compound; space group; system; functional; result; measured
Ge3SiO8; P2/m; -; PBE; "unit-cell edge length a 4.422 Å; unit-cell edge length b 2.860 Å; c 8.869 Å"; -
CrSiTe3; -; 2D form; LAK; maximum local spin moment 3.319 μB; -
SnSSe; No. 164; neutral selenium antisite on the sulfur site (Se_S), 24-atom simulation cell, with respect to the elemental phases; r²SCAN+D3(BJ); E_f 0.2 eV; -
β-GaSe; P63/mmc; sheet, 1 layer; PBE+D3(BJ); CBM depth below vacuum 3.8 eV; GaSe (phase not stated): electron affinity 3.35 eV
NbAlO4; No. 60; neutral oxygen-site vacancy (V_O) (next to 1 Al and 2 Nb), 48-atom simulation cell, with respect to the elemental phases; PBEsol; E_f 6.1 eV; -
SiGeC2(100) surface; No. 115; 11.0 Å slab, dangling bonds saturated with H; PBEsol; surface formation energy with respect to the bulk and H2 molecules -0.205 J m-2; -
AlSc2N3(001) surface; No. 71; slab thickness = 9.2 Å; PET-OMat-S+D3(BJ) (machine-learned potential); surface energy per unit area 3.1 J m-2; -
NbScO4; No. 31; -; PBEsol; "unit-cell edge length a 3.384 Å; unit-cell edge length b 7.555 Å; c 5.302 Å; crystal density 4.945 g/cm^3; average nearest-neighbor distance 1.959 Å; minimum nearest-neighbour distance 1.837 Å"; -
W3MoGe4Si4; No. 107; indium-for-silicon substitution (In_Si) (next to 5 Ge, 1 Mo and 4 W), x_In = 25%; PBEsol; N(E) within ~0.4 eV of EF 0.269 states/eV per atom; -
ZrSSe; -; 2D form; PBEsol; ionisation energy 5.8 eV; -
Ta2AsP; -; film with its surfaces parallel to the (11-20) planes, ~10 Å thick, outermost As replaced by Si; HSE06; calculated bandgap energy 0.0 eV; -
MgGeAs2(010) surface; No. 33; slab thickness = 8.4 Å; PBEsol+D3; calculated bandgap energy 1.1 eV; -
CaBaF4(11-20) surface; No. 166; slab thickness = 10.3 Å; PBEsol; CBM depth below vacuum 0.8 eV; -
chalcopyrite MgSiN2; No. 122; antimony-for-magnesium substitution (Sb_Mg), sublattice concentration 1/10; BLYP+D3; "net spin magnetic moment per cell 0.925 μB; maximum local spin moment 0.403 μB"; -
PtIrSi2; No. 31; -; PET-OMat-S (machine-learned potential); "G_Hill 95.96 GPa; VRH-averaged elastic modulus E 248.6 GPa; Poisson's ratio νH in the Hill approximation 0.295; longitudinal wave speed cL in a polycrystal 5.168 km/s; isotropic aggregate VS 2.786 km/s; Debye characteristic temperature from elastic data 376.4 K"; -
h-GaTe; -; 2D form, 3 layers thick; r²SCAN+rVV10; ionisation energy 4.9 eV; GaTe (C2/m): ionisation energy 4.95 eV